First-principles data

crystal & case & theory & remark & equilibrium charge state for E$_{F}$ = E$_{VBM}$ of a-Si$_{3}$N$_{4}$ [e] & defect charge state with the Fermi level at the conduction band edge of amorphous Si$_{3}$N$_{4}$ [e] \\
\hline
Si DB (N_3 back-bonds) with added S near the SiO$_{2}$/Si$_{3}$N$_{4}$ interface & z = 6.8 Å into amorphous Si$_{3}$N$_{4}$, with z = 0 at interface 1 & r2SCAN meta-GGA & one site in one model; shallow levels aren't counted; a lower structure may be missing; the passivant also bonds to other atoms & 1 & -3 \\